{"compound": "dried amorphous SiO2, with strained, exposed Si and 1.4 free OH per nm²", "system": "reaction [C4H9S]* + MoO2Cl2 → Cl* + [C4H9S]MoO2Cl at a full inhibitor layer of butanethiol (bound by BuSH → C4H9S* + H*; 0.7 per nm²), 1.45 nm² cell, gas at 10 Pa", "method": "transition-state theory on optB88-vdW//r2SCAN+rVV10", "remark": "not checked against measurements; one patch of a glass that a learned potential made; the slab has a lower form; with estimated vibrations", "Arrhenius activation energy of the reaction from the adsorbed state (400 °C) [eV]": 1.00, "log10 of the rate constant of the reaction from the adsorbed state in s⁻¹ (400 °C)": 4.3, "log10 of the reverse rate constant in s⁻¹ (400 °C)": 5.7, "log10 of the rate constant of desorption of the gaseous product in s⁻¹ (400 °C)": 12.5, "log10 of the reaction probability per collision (400 °C)": -7.7}
{"compound": "bare Ru(0001)", "system": "reaction Ru(EtCp)2 → C14H17Ru* + H* (by C-H scission; Ru(EtCp)2 = bis(ethylcyclopentadienyl)ruthenium) at a full inhibitor layer of isopropanol (bound by iPrOH → C3H7O* + ½ H2; 3.8 per nm²), less one molecule per cell,, 1.57 nm² cell, gas at 10 Pa", "method": "transition-state theory on optB88-vdW//r2SCAN+rVV10", "remark": "not checked against measurements; a lower path may exist; the inhibitors move aside, over an unknown barrier; the top may be a constrained point on the way into the layer; with estimated vibrations", "Arrhenius activation energy of the reaction from the adsorbed state (250 °C) [eV]": 1.56, "log10 of the rate constant of the reaction from the adsorbed state in s⁻¹ (250 °C)": -1.9, "log10 of the reverse rate constant in s⁻¹ (250 °C)": 7.5, "log10 of the reaction probability per collision (250 °C)": -10.9}
{"compound": "amorphous Si3N4 with 4.3 NH2 and 4.3 NH per nm²", "system": "reaction NH2* + imidazole → N2C3H3* + NH3, 1.16 nm² cell, gas at 10 Pa", "method": "transition-state theory on ωB97M-V//r2SCAN+rVV10", "remark": "r2SCAN+rVV10 missed its lab check on sticking probabilities; its edge-sharing tetrahedra may be unusually reactive; one patch of a glass that a learned potential made; other bonds change too; the slab has a lower form; with estimated vibrations", "Arrhenius activation energy of the reaction from the adsorbed state (250 °C) [eV]": 1.65, "log10 of the rate constant of the reaction from the adsorbed state in s⁻¹ (250 °C)": -3.6, "log10 of the reverse rate constant in s⁻¹ (250 °C)": -0.1, "log10 of the reaction probability per collision (250 °C)": -12.6}
{"compound": "a-WO₃ surface (4.1 OH nm⁻²) representing the native oxide of tungsten", "system": "reaction O-H* + MoO2Cl2 → O-MoO2Cl* + HCl at a full inhibitor layer of (dimethylamino)trimethylsilane (bound by SiMe3(NMe2) + H* → SiC3H9* + C2H7N; 2.7 per nm²), 10 Pa gas pressure, 1.46 nm² cell", "method": "transition-state theory on ωB97M-V//r2SCAN+rVV10", "remark": "not checked against measurements; from a constrained structure, not a true saddle; one patch of a glass that a learned potential made; the products lie above the transition state; with estimated vibrations", "Arrhenius activation energy of the reaction from the adsorbed state (400 °C) [eV]": 1.25, "log10 of the rate constant of the reaction from the adsorbed state in s⁻¹ (400 °C)": 2.4, "log10 of the reaction probability per collision (400 °C)": -11.8}
{"compound": "amorphous HfO2 with 6.7 OH per nm²", "system": "reaction C3H7Cl2OSi* + H2O → C3H8Cl2OSi + OH* at a full inhibitor layer of trichloro(propyl)silane (bound by Si(nPr)Cl3 + H* → SiC3H7Cl2* + HCl; 2.5 per nm²), 1.19 nm² cell, gas at 10 Pa", "method": "transition-state theory on rev-vdW-DF2//r2SCAN+rVV10", "remark": "r2SCAN+rVV10 missed its lab check on layers' densities and losses; one patch of a glass that a learned potential made", "Arrhenius activation energy of the reaction from the adsorbed state (250 °C) [eV]": 0.83, "log10 of the rate constant of the reaction from the adsorbed state in s⁻¹ (250 °C)": 3.7, "log10 of the reverse rate constant in s⁻¹ (250 °C)": 10.7, "Arrhenius activation energy of desorption of the gaseous product (250 °C) [eV]": 0.63, "log10 of the rate constant of desorption of the gaseous product in s⁻¹ (250 °C)": 12.6, "log10 of the reaction probability per collision (250 °C)": -7.2}
{"compound": "bare tungsten(110)", "system": "reaction [C5HF6O2]* + Mo(CO)6 → [C5HF6O2]Mo(CO)5* + CO at a full inhibitor layer of hexafluoroacetylacetone (enol) (bound by Hhfac → C5HO2F6* + ½ H2; 2.0 per nm²), 10 Pa gas pressure, 1.48 nm² cell", "method": "transition-state theory on rev-vdW-DF2//r2SCAN+rVV10", "remark": "not checked against measurements; from a constrained structure, not a true saddle; the top may be a constrained point on the way into the layer; with estimated vibrations", "Arrhenius activation energy of the reaction from the adsorbed state (250 °C) [eV]": 1.09, "log10 of the rate constant of the reaction from the adsorbed state in s⁻¹ (250 °C)": 3.0, "log10 of the reverse rate constant in s⁻¹ (250 °C)": 6.7, "log10 of the reaction probability per collision (250 °C)": -11.4}
{"compound": "bare molybdenum(110)", "system": "reaction Ru(EtCp)2 → C14H17Ru* + H* (by C-H scission; Ru(EtCp)2 = bis(ethylcyclopentadienyl)ruthenium) at a full inhibitor layer of (dimethylamino)trimethylsilane (bound by SiMe3(NMe2) → SiC5H14N* + ½ H2; 2.0 per nm²), 10 Pa gas pressure, 1.54 nm² cell", "method": "transition-state theory on optB88-vdW//r2SCAN+rVV10", "remark": "not checked against measurements; the inhibitors move aside, over an unknown barrier; with estimated vibrations", "Arrhenius activation energy of the reaction from the adsorbed state (250 °C) [eV]": 1.23, "log10 of the rate constant of the reaction from the adsorbed state in s⁻¹ (250 °C)": 1.1, "log10 of the reverse rate constant in s⁻¹ (250 °C)": 3.3, "log10 of the reaction probability per collision (250 °C)": -9.1}
{"compound": "monoclinic ZrO₂(1̄11), hydroxylated (4.5 bridging OH per nm²)", "system": "reaction [C4H9S]* + Ru(tmm)(CO)3 → [C4H9S]Ru(tmm)(CO)2* + CO (Ru(tmm)(CO)3 = tricarbonyl(trimethylenemethane)ruthenium) at a full inhibitor layer of butanethiol (bound by BuSH + OH* → C4H9S* + H2O; 3.0 per nm²), 10 Pa gas pressure, 1.33 nm² cell", "method": "transition-state theory on ωB97M-V//r2SCAN+rVV10", "remark": "not checked against measurements; an unconfirmed saddle; with estimated vibrations", "Arrhenius activation energy of the reaction from the adsorbed state (250 °C) [eV]": 1.81, "log10 of the rate constant of the reaction from the adsorbed state in s⁻¹ (250 °C)": -4.5, "log10 of the reverse rate constant in s⁻¹ (250 °C)": 3.8, "log10 of the reaction probability per collision (250 °C)": -13.4}
{"compound": "bare (100) face of TiN", "system": "reaction Ru(EtCp)2 → C14H17Ru* + H* (by C-H scission, on the surface's metal atoms; Ru(EtCp)2 = bis(ethylcyclopentadienyl)ruthenium) at a full inhibitor layer of N,N-dimethylaniline (bound by PhNMe2 → C8H10N* + ½ H2; 2.2 per nm²), less one molecule per cell,, 10 Pa gas pressure, 1.78 nm² cell", "method": "transition-state theory on r2SCAN+rVV10", "remark": "not checked against measurements; a higher saddle may lie on the way; an unconfirmed saddle; its electronic state is in doubt; with estimated vibrations", "Arrhenius activation energy of the reaction from the adsorbed state (250 °C) [eV]": 2.38, "log10 of the prefactor of the reaction from the adsorbed state in s⁻¹ (250 °C)": 13.5, "log10 of the rate constant of the reaction from the adsorbed state in s⁻¹ (250 °C)": -9.4, "log10 of the reverse rate constant in s⁻¹ (250 °C)": 6.2, "log10 of the reaction probability per collision (250 °C)": -15.6}
{"compound": "amorphous Al2O3 with 7.2 OH per nm²", "system": "reaction [C4H10O3P]* + Mo(cht)(CO)3 → [C4H10O3P]Mo(cht)(CO)2* + CO (Mo(cht)(CO)3 = tricarbonyl(cycloheptatriene)molybdenum) at a full inhibitor layer of butylphosphonic acid (bound by BuPO3H2 + OH* → PC4H10O3* + H2O; 5.4 per nm²), 1.11 nm² cell, gas at 10 Pa", "method": "transition-state theory on HSE06-D3(BJ)//r2SCAN+rVV10", "remark": "not checked against measurements; a higher saddle may lie on the way; from a constrained structure, not a true saddle; one patch of a glass that a learned potential made; the reference layer relaxed to a lower form; the slab has a lower form; with estimated vibrations", "Arrhenius activation energy of the reaction from the adsorbed state (250 °C) [eV]": 2.96, "log10 of the rate constant of the reaction from the adsorbed state in s⁻¹ (250 °C)": -16.7, "log10 of the reverse rate constant in s⁻¹ (250 °C)": 8.8, "log10 of the reaction probability per collision (250 °C)": -28.8}
{"compound": "bare copper(111)", "system": "reaction Ru(EtCp)2 → C14H17Ru* + H* (by C-H scission; Ru(EtCp)2 = bis(ethylcyclopentadienyl)ruthenium) at a full inhibitor layer of butanethiol (bound by BuSH → C4H9S* + ½ H2; 6.1 per nm²), less one molecule per cell,, 10 Pa gas pressure, 1.48 nm² cell", "method": "transition-state theory on r2SCAN+rVV10", "remark": "not checked against measurements; an unconfirmed saddle; with estimated vibrations", "Arrhenius activation energy of the reaction from the adsorbed state (250 °C) [eV]": 2.21, "log10 of the prefactor of the reaction from the adsorbed state in s⁻¹ (250 °C)": 13.9, "log10 of the rate constant of the reaction from the adsorbed state in s⁻¹ (250 °C)": -7.4, "log10 of the reverse rate constant in s⁻¹ (250 °C)": 6.9, "log10 of the reaction probability per collision (250 °C)": -19.3}
{"compound": "H-terminated Si(100)-(2×1), one H per surface dimer atom", "system": "reaction Si-H* + MoCl5 → Si-Cl* + MoHCl4, 10 Pa gas pressure, 1.18 nm² cell", "method": "transition-state theory on optB88-vdW//r2SCAN+rVV10", "remark": "r2SCAN+rVV10 missed its lab check on sticking probabilities", "Arrhenius activation energy of the reaction from the adsorbed state (250 °C) [eV]": 0.69, "log10 of the rate constant of the reaction from the adsorbed state in s⁻¹ (250 °C)": 5.4, "log10 of the reverse rate constant in s⁻¹ (250 °C)": 8.2, "log10 of the reaction probability per collision (250 °C)": -3.5}